Calculated properties

| Compound | Symmetry | System | Method | Remark | Work function Φ [eV] |
|---|---|---|---|---|---|
| Mg2Rh(001) slab | Cmcm, orthorhombic | 13.4 Å thick film | HSE | - | 3.49 |
| Ca5PdAg4 | P4/mmm | (101) surface, 3.5 Å film | GGA-PBEsol | - | 3.15 |
| TaNiGe(010) slab | Pnma, orthorhombic | 7.5 Å thick film | HSE | - | 4.75 |
| Ag8Al(001) slab | I4/mmm, tetragonal | 6.1 Å thick film | optB88-vdW | - | 4.37 |
| MgRh2 | - | (10-10) film, about 13 Å thick, with Cd for the outermost Mg | HSE12s | - | 4.26 |
| Y2C | - | slab cut parallel to the (11-20) plane, ≈7 Å thick, Y → Sc substitution at the outermost Y sites | MGGAC | - | 2.87 |
| TiIrZn2(110) slab | F-43m, cubic | 8.6 Å thick film | optB88-vdW | doubtful: the cells may differ in a second way, such as a distortion that only some of them made, so their differences needn't come from the stated change | 4.54 |
| CoPd | - | slab cut parallel to the (0001) plane, ~8 Å thick ({111} of the parent cubic lattice), outermost Pd replaced by Ag | r²SCAN | - | 4.60 |
| Hf2Ni2Ga | - | slab cut parallel to the (101) plane, roughly 12 angstroms thick, using the ordered phase's crystallographic axes, outermost nickel atoms replaced by iron | GGA-PBEsol | - | 3.63 |
| RhPd | - | (0001) film, about 9 Å thick ({0001} on the underlying hexagonal axes), with Li for the outermost Pd | GGA-PBEsol | - | 3.59 |
| Ba4Mg5Y | - | slab cut parallel to the (110) plane, roughly 12 angstroms thick, using the ordered phase's crystallographic axes, outermost barium atoms replaced by calcium | HSE | - | 3.00 |
| BaCoGe(100) slab | P4/nmm, tetragonal | 14.0 Å thick film | GGA-PBEsol | - | 2.64 |
| WGeAs(010) slab | C2/m, monoclinic | 4.9 Å thick film | r2SCAN+SOC | - | 4.73 |
| Zr8Cu | I4/mmm | (100) surface, 14.2 Å film | HSE | - | 3.38 |
| Pd2Ni2Zn3 | R-3m | (110) surface, 10.5 Å film | r²SCAN | - | 4.21 |
| Au8Sn(110) slab | I4/mmm, tetragonal | 12.5 Å thick film | DFT-LDA | - | 4.90 |
| LaFeSi3(100) slab | I4mm, tetragonal | 6.2 Å thick film | HISS | doubtful: the cells may be in different spin or electronic states, so their differences needn't come from the stated change | 3.62 |
| IrRhGe4(110) slab | I4_1/amd, tetragonal | 4.2 Å thick film | GGA-PBEsol | - | 4.74 |
| Cr2Se2ClI | Pmm2 | sheet, 2 layers | revTPSS | doubtful | 6.20 |
| Sc3Pt2 | - | slab cut parallel to the (10-10) plane, ≈12 Å thick, Pt → Ni substitution at the outermost Pt sites | r²SCAN | - | 3.64 |
| TaMoN2(11-20) slab | P-3m1, trigonal | 8.6 Å thick film | GGA-PBEsol | - | 3.78 |
| LuCo2Ge2(100) slab | I4/mmm, tetragonal | 3.9 Å thick film | HISS | - | 4.42 |
| Nb5Mo3 | P4/mmm | (110) surface, 9.1 Å film | HSE | - | 4.54 |
| Co2Ni2InSb | P-6m2 | (11-20) surface, 8.5 Å film | GGA-PBEsol | not the ground state | 4.63 |
| LaPdGeN(100) slab | P4/nmm, tetragonal | 5.9 Å thick film | r²SCAN | - | 2.99 |
| Y2TeSe(110) slab | P4mm, tetragonal | 11.6 Å thick film | LDA+SOC | - | 3.33 |
| Nb4SnC2P(11-20) slab | P-6m2, hexagonal | 8.1 Å thick film | HSE | - | 4.03 |
| monoclinic RhBi2(001) slab | - | 6.2 Å thick film | mBEEF | - | 4.03 |
| Ba2SrMg | P4mm | (110) surface, 9.0 Å film | DFT-LDA | - | 1.16 |
| La2Cu2O5 | Pbam | (100) surface, 8.1 Å film | GGA-PBEsol | - | 3.38 |
| AgZn4(110) slab | C2/m, monoclinic | 10.5 Å thick film | DFT-LDA | - | 4.29 |
| NbCoAl(010) slab | Pnma, orthorhombic | 3.9 Å thick film | r²SCAN | - | 4.58 |